In2MnZnF6 in Fm-3m, Ga_Mn defect, 1 in 4 by r²SCAN+rVV10 (remark: doubtful: the moment doesn't fit the electron count, so bands are partly filled on this k-mesh) => cell spin magnetic moment 14.89 μB, largest on-site spin moment 4.405 μB